With PET-OMat-S (machine-learned potential), we obtain for La₂BAlO₆ [P4/mmm, tetragonal] a bulk modulus of 197 GPa.
Calculations on Ba [Im-3m] with PET-OMat-S (machine-learned potential) yield a bulk modulus of 9 GPa. Experimentally, it has a bulk modulus of 9.61 GPa (298 K).
With PBEsol, we obtain for ordered AlAs₀.₅Sb₀.₅ [Pmm2, orthorhombic] a bulk modulus of 62 GPa.
With SevenNet-0 (machine-learned potential), we obtain for rock-salt TiN [Fm-3m] a bulk modulus of 296 GPa. As measured, it has a bulk modulus of 325 GPa (cubic).
With PET-OMat-S (machine-learned potential), we obtain for VGeO4 [I41md] a bulk modulus of 220 GPa.
Calculations on Be₃CdS₂Se₂ [R3m, rhombohedral] with PET-OMat-S (machine-learned potential) yield a bulk modulus of 66 GPa.
With r2SCAN, we obtain for ordered Si₀.₅Sn₀.₅ [P6₃mc, hexagonal] a bulk modulus of 64 GPa.
With optB88-vdW, we obtain for 1T-hafnium diselenide a bulk modulus of 39 GPa.
With MACE-MPA-0 (machine-learned potential), we obtain for rock-salt VC [Fm-3m] a bulk modulus of 352 GPa.
With r2SCAN, we obtain for ordered Sn₀.₅Si₀.₅O₂ [F4̄3m, cubic] a bulk modulus of 117 GPa.
Calculations on cesium thallium bromide (CsTlBr₃) [Pm3̄m, cubic] with PBE yield a bulk modulus of 18 GPa.
With PET-OMat-S (machine-learned potential), we obtain for In8N5P3 [P3m1] a bulk modulus of 84 GPa.